Calculated properties

* C$_{8}$H$_{10}$F$_{2}$N$_{6}$O$_{3}$ (space group #2): r2SCAN+rVV10 shifted to the HSE06 gap refractive index at 589 nm in a direction 44° from the b axis 1.47, refractive index at 589 nm for light polarized at 35° to a 1.86, 589 nm refractive index for polarization 33° off the c-axis 2.06
* SnP$_{2}$O$_{6}$F$_{2}$ (space group #147): r2SCAN+rVV10 shifted to the HSE06 gap refractive index for 589 nm light polarised normal to the c axis 1.58, n$_{c}$(589 nm) 1.54
* CsBaScBr6 (space group P-31c): r2SCAN+rVV10 shifted to the HSE06 gap refractive index for 589 nm light polarised normal to the c axis 1.76, n$_{c}$(589 nm) 1.74
* SrCuScTe$_{3}$ (space group #63): r2SCAN+rVV10 shifted to the HSE06 gap refractive index along the a axis at 589 nm 3.71, refractive index along the b axis at 589 nm 3.46, n$_{c}$(589 nm) 4.23
* ordered AgGa$_{0.5}$Al$_{0.5}$Te$_{2}$ (space group #82): r2SCAN+rVV10 shifted to the HSE06 gap refractive index for 589 nm light polarised normal to the c axis 3.42, n$_{c}$(589 nm) 3.39
* SrCaPI (space group R3m): r2SCAN+rVV10 shifted to the HSE06 gap refractive index for 589 nm light polarised normal to the c axis 2.55, n$_{c}$(589 nm) 2.51
* BaNdFe$_{2}$O$_{5}$ (space group #51): r2SCAN+U shifted to the HSE06 gap refractive index along the a axis at 589 nm 2.31, refractive index along the b axis at 589 nm 2.27, n$_{c}$(589 nm) 2.26
* KPbAsF$_{6}$ (space group #143): r2SCAN shifted to the HSE06 gap with spin–orbit coupling refractive index for 589 nm light polarised normal to the c axis 1.71, n$_{c}$(589 nm) 1.66
* ZnCoP$_{2}$O$_{7}$ (space group #2): r2SCAN+U shifted to the HSE06 gap 589 nm refractive index for polarization 8° off the c-axis 1.71, refractive index at 589 nm for light polarized at 27° to a 1.74, refractive index at 589 nm in a direction 38° from the b axis 1.75
* K$_{3}$Sc(BO$_{3}$)$_{2}$ (space group #164): r2SCAN shifted to the HSE06 gap refractive index for 589 nm light polarised normal to the c axis 1.69, n$_{c}$(589 nm) 1.63
* CaSF (space group Cmce): r2SCAN shifted to the HSE06 gap refractive index along the a axis at 589 nm 1.86, refractive index along the b axis at 589 nm 2.20, n$_{c}$(589 nm) 2.21
* SrCo$_{3}$(PO$_{4}$)$_{3}$ (space group #74): r2SCAN+U shifted to the HSE06 gap refractive index along the a axis at 589 nm 2.80, refractive index along the b axis at 589 nm 2.05, n$_{c}$(589 nm) 2.17
* RbUSe$_{2}$F (space group #11): r2SCAN+rVV10 shifted to the HSE06 gap refractive index at 589 nm for light polarized at 11° to a 1.96, 589 nm refractive index for polarization 27° off the c-axis 2.19, refractive index along the b axis at 589 nm 2.52
* RbCr$_{2}$F$_{7}$ (space group #10): r2SCAN+U shifted to the HSE06 gap refractive index at 589 nm for light polarized at 44° to a 1.47, refractive index along the b axis at 589 nm 1.48, 589 nm refractive index for polarization 31° off the c-axis 1.53
* KBiBeF$_{6}$ (space group #11): r2SCAN shifted to the HSE06 gap with spin–orbit coupling n(589 nm, E ⊥ ab) 1.61, refractive index along the a axis at 589 nm 1.61, refractive index along the b axis at 589 nm 1.63
* LaAgSn$_{2}$Te$_{4}$ (space group #10): r2SCAN+rVV10 shifted to the HSE06 gap 589 nm refractive index for polarization 50° off the c-axis 5.14, refractive index along the b axis at 589 nm 5.01, refractive index at 589 nm for light polarized at 30° to a 5.57